formula  method  remark  CBO (Zn0.75Mg0.25Se relative to GaAs0.6875P0.3125) [eV]
GaAsP (P fraction 0.3125)/ZnMgSe (Zn fraction 0.75) heterojunction, (110) orientation, at the in-plane lattice constant of Ge  HSE06 + spin-orbit coupling  this method failed a lab check: barrier for electrons  0.0224